Calculated properties

Task: estimate the HISS result for zinc oxide (11-20) (space group R3m) (4.8 Å film).
Answer: ionization potential 7.32 eV
Experiment gives ZnO (P63mc) an ionisation energy of 8 eV (approximate).

Task: estimate the LDA result for the Nb-W-Mo compound Nb4W3Mo4 (space group C2/m).
Answer: density of states within about 0.4 eV of the Fermi energy 0.545 states/eV per atom